Computed values

According to r2SCAN+rVV10, the reaction [C4H9S]* + MoO2Cl2 → Cl* + [C4H9S]MoO2Cl at a full inhibitor layer of butanethiol (bound by BuSH → C4H9S* + ½ H2; 6.1 per nm²), less one molecule per cell, on bare W(110) (1.48 nm² cell) (remark: not checked against measurements; the reference layer relaxed to a lower form) has an overall energy change of reaction from isolated reactants to isolated products of 0.96 eV.

According to rev-vdW-DF2//r2SCAN+rVV10, the reaction O-H* + HfCl4 → O-HfCl3* + HCl at a full inhibitor layer of 1,2,4-triazole (bound by triazole + OH* → C2H2N3* + H2O; 4.2 per nm²) on a-HfO$_2$ with an OH site density of 6.7 sites/nm² (simulation cell cross-section 1.19 nm²) (remark: not checked against measurements; one patch of a glass that a learned potential made) has an overall energy change of reaction from isolated reactants to isolated products of 1.10 eV.

At the optB88-vdW//r2SCAN+rVV10 level, the reaction Ru(chd)(CO)3 → Ru(CO)3* + chd* (Ru(chd)(CO)3 = tricarbonyl(1,3-cyclohexadiene)ruthenium) at a full inhibitor layer of pyridine (bound by pyridine → C5H4N* + ½ H2; 4.7 per nm²), less one molecule per cell, on bare Cu(111) (1.48 nm² cell) (remark: not checked against measurements; the inhibitors move aside, over an unknown barrier) shows a ΔE$_r$ for forming the adsorbed products from the non-interacting reactants of -0.59 eV.

At the optB88-vdW//r2SCAN+rVV10 level, the reaction [C3H5O]* + Ru(tmm)(CO)3 → [C3H5O]Ru(tmm)(CO)2* + CO (Ru(tmm)(CO)3 = tricarbonyl(trimethylenemethane)ruthenium) at a full inhibitor layer of acetone (bound by acetone → C3H5O* + ½ H2; 4.4 per nm²), less one molecule per cell, on Ru(0001) (clean surface) (simulation cell cross-section 1.57 nm²) (remark: not checked against measurements; a product has no bond to the surface, and might desorb) shows a ΔE$_r$ for forming the adsorbed products from the non-interacting reactants of -0.48 eV and an overall energy change of reaction from isolated reactants to isolated products of 1.09 eV.

According to optB88-vdW//r2SCAN+rVV10, the reaction [C6H6O3P]* + Ru(tmm)(CO)3 → [C6H6O3P]Ru(tmm)(CO)2* + CO (Ru(tmm)(CO)3 = tricarbonyl(trimethylenemethane)ruthenium) at a full inhibitor layer of phenylphosphonic acid (bound by PhPO3H2 + OH* → PC6H6O3* + H2O; 3.4 per nm²), less one molecule per cell, on a-SiO$_2$ with an OH site density of 4.1 sites/nm² (simulation cell cross-section 1.45 nm²) (remark: not checked against measurements; one patch of a glass that a learned potential made; the slab has a lower form) has a ΔE$_r$ for forming the adsorbed products from the non-interacting reactants of 0.08 eV and an overall energy change of reaction from isolated reactants to isolated products of 0.30 eV.

According to rev-vdW-DF2//r2SCAN+rVV10, the reaction [C2H5S]* + Ru(EtCp)2 → EtCp* + [C2H5S]Ru(EtCp) (Ru(EtCp)2 = bis(ethylcyclopentadienyl)ruthenium) at a full inhibitor layer of ethanethiol (bound by EtSH → C2H5S* + ½ H2; 5.0 per nm²) on clean TiN (100) facet (simulation cell cross-section 1.78 nm²) (remark: not checked against measurements; other bonds change too) has an overall energy change of reaction from isolated reactants to isolated products of 3.62 eV.